Simulation summary

[DFT-PBEsol] hexagonal WC [P-6m2], neutral W vacancy, 36-atom cell: avg. 1NN radial relaxation around the defect (+ outward, − inward) = 0.096 Å, greatest distance moved by any host atom = 0.110 Å